DFT results

r²SCAN+rVV10 run on MnCs3H5 (No. 140), neutral V_Mn, periodic cell with 36 atoms finished: cell spin magnetic moment = 13 Bohr magnetons, maximum site-projected spin moment = 3.689 Bohr magnetons
SG4 run on Mo6SbAs (No. 200) finished: E_f = 0.00 eV atom⁻¹
DFT-LDA run on (110)-oriented ZnPd2V surface (No. 123), 7.7 Å thin film (remark: doubtful: it includes the strain energy of another functional's geometry) finished: surface energy per unit area = 2.41 J/m^2
HSE06 hybrid DFT run on SnO2 (Pnma) finished: calculated widest gap in the density of states around E_F = 3.204 eV, calculated HOMO-LUMO gap = 3.204 eV; vs lab value: SnO2 (P42/mnm): band gap = 3.5 eV (n-type electrode)
r2SCAN meta-GGA run on GaSc2Y2N5 (No. 166), In_Sc, 1 of 6 replaced finished: calculated widest gap in the density of states around E_F = 0.954 eV, calculated HOMO-LUMO gap = 0.954 eV
GGA-PBEsol run on Fe2Rh2Ca2As3P (No. 5) finished: density = 6.625 g/cm3, avg. NN distance r_NN = 2.464 Å, a = 5.631 Å, cell length b = 10.31 Å, lattice constant c = 5.640 Å, ∠(a, c) of the conventional cell = 90.33 deg
AM05 run on RbLiTe (P4/nmm), neutral H interstitial, 48-atom cell finished: cell spin magnetic moment = 1 Bohr magnetons
GGA-PBEsol run on AlY2Mg (No. 123), neutral V_Al, periodic cell with 32 atoms finished: electronic density of states near the Fermi level (within about 0.4 eV) = 0.813 states/eV per atom